Calculated properties

HSE06 hybrid DFT run on C14H4Br10 (P-1) finished: calculated smallest direct gap = 3.59 eV, calculated SOC-corrected band gap = 3.46 eV
HSE06 hybrid DFT run on Ag2Cr2O7 (P-1) finished: calculated smallest direct gap = 2.49 eV, calculated SOC-corrected band gap = 2.42 eV
HSE06 hybrid DFT run on rhombohedral CsNaAl₂Br₈ (R3̄) finished: calculated smallest direct gap = 5.66 eV, calculated SOC-corrected band gap = 5.52 eV, calculated minimum direct band gap with spin-orbit coupling = 5.52 eV
HSE06 hybrid DFT run on LiYSc4S8 (R3m) finished: calculated smallest direct gap = 2.81 eV, calculated SOC-corrected band gap = 2.78 eV